bare Ni(111), ordered monolayer of the phosphonic acid C18H39O3P (R-PO(OH)2 → RPO3* + H2, R = octadecyl) / r2SCAN+rVV10 on rev-vdW-DF2 geometries (remark: not checked against measurements; a small difference, which magnifies errors) / ΔE per added molecule (3.21 → 3.85 molecules/nm², ΔE < 0 favorable) -0.2 eV / ΔE per added molecule (3.85 → 4.81 molecules/nm², ΔE < 0 favorable) -4.8 eV
SiH2I adsorbed on Si-terminated IrSi(011) (axes b < a < c) precovered with 2.5 CH2CHCH2 per nm², 1.57 nm² cell / RPBE//rev-vdW-DF2 (remark: the same calculation in rev-vdW-DF2 missed its lab check on clean surfaces) / energy of formation from SiH₄(g), HI(g) and H₂(g) -1.19 eV
bare AlN(10-10), ordered monolayer of the amine C12H27N (R-NH2 → RNH2*, R = dodecyl), 3.24 molecules per nm², 1 per cell / BEEF-vdW on rev-vdW-DF2 geometries (remark: this kind of calculation missed its lab check; such changes were mostly too negative; protons moved, so the layer isn't quite the equation's product) / work function shift ΔΦ on coating (vacuum-level step, excluding band bending) -0.26 eV
hydroxylated m-ZrO₂(1̄11) slab with 4.5 bridge-bonded OH per nm² of surface, F atom (bonded to Zr of the surface; accepting an H bond from O; one of 2 alike) of reacted ClF3 (split into ClF (on O) and 2 × F (on Zr)), coverage 0.75 per nm² / r2SCAN ΔSCF on r2SCAN+rVV10 geometries (remark: not checked against measurements; other products may be lower) / F 1s core-electron binding-energy shift relative to molecular ClF₃ in the gas phase, F bound to Cl, mean over 3 atoms -4.57 eV / initial-state effect on the fluorine 1s binding-energy shift with respect to F bound to Cl in gas-phase ClF₃, an average over 3 such atoms -3.21 eV / core-hole screening (final-state) term of the F 1s shift relative to F bonded to Cl in gaseous ClF₃, a 3-atom average -1.36 eV
a single Ag adatom on Pt(100) / transition-state theory on RPBE with r2SCAN+rVV10's prefactor (remark: the same calculation in r2SCAN+rVV10 missed its lab check on barriers) / k_hop per path along the easiest direction (T = 25 °C) 200000 s⁻¹ / k_hop per path along the easiest direction (T = 100 °C) 5.4e+06 s⁻¹ / k_hop per path along the easiest direction (T = 250 °C) 2.3e+08 s⁻¹ / k_hop per path along the easiest direction (T = 400 °C) 1.8e+09 s⁻¹
isolated Co adatom on 2 ML of pseudomorphic Ru on Rh(111) / GGA-PBEsol (remark: the added element's arrangement is assumed) / distance to the closest Ru atom at the transition state for the easiest surface hop 2.29 angstrom / vertical distance above the clean surface's outermost atom at the saddle of the minimum-barrier hop 1.78 angstrom / Bader charge in the transition state (TS) of the easiest hop 0.13 e / abs(m_s) of the adatom from Hirshfeld partitioning, saddle point of the lowest-barrier hop 1.82 μB
sapphire (aluminum oxide), complex formed by a C atom occupying an Al lattice site and a Si atom occupying an Al lattice site, charge +1, spin 1/2, about C3 symmetry, nucleus: C with 3 O at 1.39 Å, part of the defect and with the most spin / PBEsol on HSE06 geometries / A_iso(¹³C) 331 MHz / ¹³C anisotropic hyperfine parameter b (A∥ = a + 2b) 73.8 MHz / atomic spin population (Voronoi partitioning) 0.628 electrons
non-crystalline In-Zn oxide of metal composition In:Zn = 2:1, In atom (with a share of the trapped electrons; neighbours O at 2.12, 2.13, 2.22 and 2.25 Å; nearest metal In at 2.85 Å; 1.96 Å from the defect) at an O vacancy (charge 0; the missing O was bonded to 3 In and 1 Zn; nearest metals In at 2.0 Å, In at 2.1 Å, In at 2.5 Å, Zn at 2.8 Å and In at 3.0 Å) / LAK on r2SCAN geometries (remark: such values missed their lab check, which had only other elements; a learned potential made the glass; it may ionize in a larger cell; the sign means little, as η is near 1) / ¹¹⁵In nuclear quadrupole coupling constant (C_Q) 171 MHz / EFG tensor asymmetry 0.96
free-standing slab model of the anatase (I41/amd) TiO₂ (101) surface containing 6 cation layers, 2×1 cell, bare, doped with 1 Be for Ti and 1 O vacancy per 39 Å² cell, dopants in the outermost cation layer / PBEsol on r2SCAN+rVV10 geometries (remark: not checked against measurements) / solution energy (taking up wurtzite BeO and giving off rutile TiO2) 1.378 eV per Be / ΔE_vac(doped) − ΔE_vac(undoped) with ΔE_vac taken as dopant-side face minus far face 0.12 eV
aqueous conversion of [Y(C2HO4)(H2O)6]²⁺ (square antiprismatic, singlet, ligand bound by 2 carboxyl O, protonated at carboxyl O) to [Y(C2HO4)(H2O)8]²⁺ (capped square antiprismatic, singlet, ligand bound by 1 carboxyl O, protonated at carboxyl O), balanced by liquid water; ligand, in any protonation state: oxalate / ωB97M-V/SMD//B3LYP-D4 with 12 explicit outer waters and a learned potential's vibrations (remark: not checked against measurements; unsure by about 10 kJ/mol) / standard Gibbs free energy change at 25 °C 14.0 kJ/mol
reaction Al(acac)I* → AlI* + acac* on Al/Cu-terminated η2-CuAl(001) (axes b < c < a), acac: acetylacetonate / rev-vdW-DF2 / r(Al···O) of the scissile bond in the transition structure 3.35 angstrom / magnitude of the imaginary vibrational wavenumber at the saddle point, slab kept rigid 9 cm-1 / ZPE difference between transition state and initial state -0.02 eV
bare rutile SnO2(110), ordered monolayer of the thiol C11H22S (R-SH → RS* + H*, R = undec-10-enyl, H* on a surface anion), 3.11 molecules per nm², 2 per cell / BEEF-vdW on rev-vdW-DF2 geometries (remark: not checked against measurements; sensitive to the slab's thickness) / monolayer formation energy per molecule from the uncoated substrate and the vapor (negative values favorable) -2.11 eV
gaseous Hf(SiHClI)I3 / ωB97X-D3(BJ) / total dipole moment 1.95 D
amorphous multicomponent oxide with In, Ga and Zn cations in a mole ratio of 2:1:1, O atom (bonded to 1 In, 2 Ga and 1 Zn; 3.50 Å from the defect) at interstitial H (charge -1; as a hydroxyl; nearest metals In at 2.4 Å, Ga at 2.5 Å, In at 2.8 Å, In at 2.8 Å and In at 3.2 Å) / r²SCAN (remark: such values missed their lab check; a learned potential made the glass; it may ionize in a larger cell; metals trap two of the electrons, and in HSE06 such forms are almost never as stable as charge +1; includes a lasting rearrangement of the glass) / ¹⁷O quadrupole coupling constant (C_Q) 2.31 MHz / EFG tensor asymmetry 0.73
amorphous multicomponent oxide with In, Ga and Zn cations in a mole ratio of 2:1:3, metal with a share of the trapped electrons at an O vacancy holding one H (charge -1; with two electrons trapped on metals) / LAK on r2SCAN geometries (remark: such values missed their lab check, which had only other elements; a learned potential made the glass; most sites may ionize in a larger cell; some sites aren't minima in HSE06; some sites include a lasting rearrangement of the glass; most sites are probably less stable than at charge +1) / mean absolute ¹¹⁵In NQCC (C_Q) for 27 sites occupied by In 324 MHz / ¹¹⁵In nuclear quadrupole coupling constant C_Q (absolute value, minimum over 27 indium sites) 165 MHz / upper end of the range of ¹¹⁵In C_Q magnitudes at 27 indium sites 571 MHz / standard deviation (1σ) of the magnitude of the ¹¹⁵In quadrupolar coupling constant C_Q over 27 In sites 105 MHz / mean absolute nuclear quadrupole coupling constant C_Q of indium-115 across the 4 sites with 3 bonded oxygen neighbours 335 MHz / mean absolute nuclear quadrupole coupling constant C_Q of indium-115 across the 16 sites with 4 bonded oxygen neighbours 320 MHz
Ru(0001) with a quarter monolayer of atomic oxygen adsorbed at hcp hollows in a (2×2) arrangement, Si atom (bonded to H and 2 N, and to 2 Ru of the surface) of intact adsorbed SiH2(NEt2)2, coverage 0.57 per nm² / r2SCAN ΔSCF on r2SCAN+rVV10 geometries (remark: its lab check passed, but had no case like this; partly dissociated, with a bond stretched by over 18%; at best metastable, as a reacted form is lower; a bond of the surface opens) / Si 2p3/2 binding energy (referenced to the Fermi level, calibrated to one measured line) 100.60 eV
molybdenite (molybdenum disulphide) in P6₃/mmc, complex formed by a Re atom occupying a Mo lattice site and a Se atom occupying a S lattice site, 2H polytype, at the measured lattice, charge -1, atom: Mo with 5 S at 2.38 to 2.44 Å and 1 Se at 2.56 Å, 2.6 Å from the defect / r2SCAN ΔSCF (remark: such values missed their lab check, which had only other elements) / Mo 3d core-level shift (CLS) referenced to the ideal bulk crystal -0.84 eV / initial-state contribution to the Mo 3d core-level shift relative to the perfect crystal -0.68 eV / ΔE_B(Mo 3d) due to final-state effects (vs. the pristine host) -0.16 eV
clean (010)-oriented NiSi surface (Pnma convention, b shorter than a and c), surface Ni atom (bonded to 5 Si, and to Al of the adsorbate; 0.2 Å below the adsorbate-free surface's top heavy atom) beside intact adsorbed AlMe2(OiPr), coverage 0.44 per nm² / PBEsol ΔSCF on r2SCAN+rVV10 geometries (remark: its lab check passed, but had no case like this; the thin slab distorts; the surface is metastable, as it has a lower form; its calibration, in a metal, may not carry over; at best metastable, as a reacted form is lower) / Ni 2p3/2 binding energy (referenced to the Fermi level, calibrated to one measured line) 853.40 eV
C on O's site near the interface of amorphous HfO2 on amorphous InGa3Zn2O8, 0.1 Å into the amorphous HfO2 from interface 1 / TASK (remark: one site in one model; one charge is only metastable; includes a wider rearrangement of the stack; the same calculation in HSE06 missed its lab check) / Fermi level above the amorphous InGa₃Zn₂O₈ VBM at which charge states 0 and -1 have equal formation energy 3.38 eV
gas-phase reaction CrCp2 + HF → CrCpF + CpH / CCSD(T)//PBE0-D3(BJ) (remark: not checked against measurements; a ground state's spin is unsure; the program warned about an electronic state; the products need a change of spin; the barrier from the reactants' complex may be much higher) / one-step barrier height in enthalpy at 298 K with respect to the free reactants 118.2 kJ/mol
Ir(CH2CHCHCH2)Cp adsorbed on Ir(211) precovered with 7.7 NH per nm², 1.82 nm² cell / optB88-vdW//rev-vdW-DF2 (remark: the same calculation in rev-vdW-DF2 missed its lab check on clean surfaces) / formation energy (against Ir(CH2CHCHCH2)Cp(g)) -1.97 eV / change in adsorption energy relative to the clean surface (positive = weaker binding) 2.32 eV
tungsten carbide (WC) in P6̄m2, Re atom occupying a W lattice site, rich limits set by the pure elements or spontaneous vacancies, ignoring other compounds / PBEsol on r2SCAN geometries (remark: not checked against measurements) / dissolution energy of Re from bulk Re (W-rich) 0.14 eV / dissolution energy of Re from bulk Re (C-rich) -0.36 eV
stibnite antimony sulfide in Pnma, H atom occupying a S lattice site, on the 4c site with 3 Sb neighbours at a mean 2.75 Å, with the pure elements as reservoirs / rev-vdW-DF2 with HSE06 band edges (remark: not checked against measurements) / energy of defect formation with the Fermi level at the gap centre 1.40 eV / defect charge state q (E_F at midgap) 1 e
V_C near the SiO₂/4H-SiC(11̄00) interface, 2.0 Å into the 4H-SiC from interface 1, at a site bonded to 4 Si, Fermi level at the VBM of 4H-SiC, against graphite / r²SCAN (remark: one site in one model; the defect moves or rebonds away from this site; includes a wider rearrangement of the stack; not checked against measurements) / defect formation energy in charge state +2 1.98 eV
germanium (Ge) in Fd3̄m, C on Ge's site at the perfect screw dislocation, Burgers vector 1/2⟨110⟩, line along ⟨110⟩, core structure: glide set, reconstructed with a double period, one defect per 16.1 Å of line / r²SCAN (remark: this method missed its lab check in Si; the clean dislocation would itself be charged) / binding energy to the dislocation in charge state 0 (positive = attractive) 0.28 eV
aqueous-phase scission by H₂F₃⁻ of the Si–O linkage in the Si(OH)₃–OB(OH)₃⁻ cluster representing borosilicate glass, 3 further explicit waters, etchant at 1 mol/L, associative path / r2SCAN-D4/SMD//B3LYP-D4 (remark: this method missed its lab check; continuum solvation is poor at so high a charge) / largest free energy barrier at 25 °C measured from the reactants or any preceding minimum 47.5 kJ/mol / log₁₀(k_TST/s⁻¹) per bond (25 °C, [etchant] = 1 M) 4.5
cobalt monosilicide (CoSi) in P2₁3, S in an interstitial position, another low site, S next to 3 Co and 2 Si, host Co displaced off the lattice sites, 0.85 Å from the nearest ideal Co site / PBEsol on rescaled r2SCAN geometries (remark: not checked against measurements; the small cell strains the interstitial, raising its energy) / ΔE without ZPE vs. the lowest-energy r2SCAN site (S next to 3 Co and 2 Si, host Si off-lattice) 0.21 eV
gas-phase reaction Ru(CO)4(thf) → Ru(CO)4 + THF, thf: tetrahydrofuran / a collision-limit estimate on r2SCAN-D4//PBE0-D3(BJ) (remark: not checked against measurements) / log10 of an upper bound on the high-pressure rate constant in s⁻¹ at 200 °C 11.5 / log10 of an upper bound on the high-pressure rate constant in s⁻¹ at 300 °C 12.7
β-Si₃N₄(101̄0) surface with 4.5 NH₂ groups and 4.5 NH groups per nm², etch step (*N)3Si(NH2) + HCl(g) → (*N)2SiCl(NH2) + *NH (HCl breaking the Si-N back bond), 1.32 nm² cell / HSE06-D3(BJ)//r2SCAN+rVV10 / calculated gap between the highest occupied and lowest unoccupied levels of the thin slab before reaction, including surface states 4.67 eV / slab HOMO energy vs. vacuum before the reaction step -5.52 eV / position of the slab's lowest empty level prior to reaction, with the vacuum level set to zero -0.85 eV / calculated gap between the highest occupied and lowest unoccupied levels of the thin slab with adsorbed products, including surface states 4.45 eV
amorphous In-Ga-Zn oxide (In:Ga:Zn = 3:1:1), O atom (bonded to 3 In and 1 Zn; to 2 In and 1 Zn without the defect; 1.91 Å from the defect) at an O vacancy with one H 3.6 Å away (charge -1; as H on metal; the missing O was bonded to 2 In and 1 Zn; the metals nearest to the vacant site are In at 1.6 Å, In at 2.1 Å, In at 2.2 Å, Zn at 2.6 Å and Zn at 3.1 Å) / r²SCAN (remark: such values missed their lab check; a learned potential made the glass; it may ionize in a larger cell; metals trap two of the electrons, and in HSE06 such forms are almost never as stable as charge +1) / ¹⁷O quadrupole coupling constant (C_Q) 3.70 MHz / EFG tensor asymmetry 0.48
Si₃N₄ on the polar planes of Al₀.₂₅Ga₀.₇₅N, N atom (bonded to 2 Si at 1.73 to 1.74 Å and 1 Ga at 1.88 Å; 2.9 Å from the defect's centre; 1.1 Å into the amorphous Si3N4 from the interface at the metal face (0001) of Al0.25Ga0.75N) at an N dangling bond (backed by two Si and one Ga) (charge -1; 1.3 Å into the amorphous Si3N4 from the interface at the metal face (0001) of Al0.25Ga0.75N) in a stack / HSE06 ΔSCF (remark: atoms' shifts narrowly missed their lab check; one small model of the interface; includes this model's interface dipole) / N 1s core-level shift relative to the mean binding energy inside defect-free Al₀.₂₅Ga₀.₇₅N -1.06 eV
gaseous CrO2HEt, name: ethylhydridodioxochromium / binary-encounter-Bethe (BEB) theory on G0W0 levels//ωB97X-D3(BJ) (remark: not checked against measurements) / total ionisation cross section σ_ion for 12 eV electrons 0.194 Å² / total ionisation cross section σ_ion for 15 eV electrons 1.28 Å² / total ionisation cross section σ_ion for 20 eV electrons 3.85 Å² / total ionisation cross section σ_ion for 30 eV electrons 7.79 Å² / total ionisation cross section σ_ion for 50 eV electrons 11.4 Å² / total ionisation cross section σ_ion for 70 eV electrons 12.5 Å²